DFT results

LiV3O8 (lithium trivanadate) in P21/m | PBEsol+DMFT | largest lasting moment of a d shell in the paramagnet: 0.043 μB | largest instantaneous moment of a d shell: 1.468 μB
CGe2Mn2Zr2 in I4/mmm | PBEsol+DMFT | largest lasting moment of a d shell in the paramagnet: 2.080 μB | largest instantaneous moment of a d shell: 2.715 μB